At the HSE06 hybrid DFT level, interstitial H in amorphous In-Ga-Zn-O with an In:Ga:Zn atomic ratio of 4:2:3 (mean over 4 sites with 3 In around the hydroxyl's O, Fermi level at the conduction band minimum, against ½H2) (remark: a learned potential made the glass; not checked against measurements) shows an energy required to form the defect in charge state +1 of -0.78 eV.
At the RPBE level, a single Cu adatom on TiN(111) with 1 ML of O occupying the sites of the next N layer (unreacted with the surface) (remark: the same calculation in r2SCAN+rVV10 missed its lab check; an idealized termination) shows an energy required to remove the adatom from the surface to vacuum as a free atom of 1.08 eV.
According to PBE0-D3(BJ)//ωB97X-D3(BJ), the gas-phase ion-pair formation e⁻ + SbI3 → SbI2⁺ + I⁻ + e⁻ (remark: not checked against measurements) has a thermochemical threshold E_th(0 K) of 6.92 eV.
According to optB88-vdW//r2SCAN+rVV10, the reaction phenol → OPh* + H* (by O-H scission) on amorphous Al2O3 with 7.2×10¹⁴ OH/cm² (1.11 nm² cell) (remark: r2SCAN+rVV10 missed its lab check on barriers; a lower path may exist; one patch of a glass that a learned potential made; the slab has a lower form) has a ΔE‡ relative to the separated reactants of -0.56 eV.
According to transition-state theory on HSE06-D3(BJ)//r2SCAN+rVV10, the reaction SiHCl3(g) + H* → SiHCl2* + HCl(g) (exchange with a surface group; the two bonds swap partners) at a surface Ge atom next to Ge on H-covered Si(001)-2×1 (2.36 nm² cell) (remark: not checked against measurements) has a log₁₀ of the first-order rate constant for reaction from the adsorbed state, in s⁻¹, at 800 °C of 4.6 and a log₁₀ of the first-order rate constant for reaction from the adsorbed state, in s⁻¹, at 1000 °C of 5.9.
At the DD-PBE0 on HSE06 geometries level, a missing Hf atom in polar orthorhombic hafnium dioxide [Pca2_1, orthorhombic] (charge -3, spin 1/2, about C1 symmetry, nucleus: O with 2 Hf at 2.11 to 2.12 Å and 1 O at 2.20 Å, with the most spin) (remark: this charge is never the stable one; the electron may be partly the host's own) shows an isotropic part of the ¹⁷O hyperfine tensor of -43.0 MHz, an anisotropic part b of the ¹⁷O hyperfine interaction (A∥ = a_iso + 2b) of -121 MHz, an e²qQ/h for ¹⁷O of -13.2 MHz and a local spin population from Voronoi analysis of 0.794 electrons.
At the RPBE//r2SCAN+rVV10 level, a neutral Zn atom on Ga's site in clean GaAs (111)B substrate with the (2×2) surface structure (1.66 nm² cell) (remark: r2SCAN+rVV10 missed its lab check; may include the trapping of the dopant's carrier) shows a segregation energy from the sixth atomic layer to the second atomic layer, negative if favourable of 0.37 eV and a ΔE_seg (L6 → L4), <0 favourable of -0.02 eV.
At the ωB97X-D3(BJ) level, the product complex for the gas-phase ligand-exchange reaction WOCl4 + AlI3 → WOCl3I + AlClI2 (singlet) shows a d(Al–Cl) for the bond formed by the reaction of 2.19 Å and an Al-Cl MBO (bond formed on reaction) of 0.83.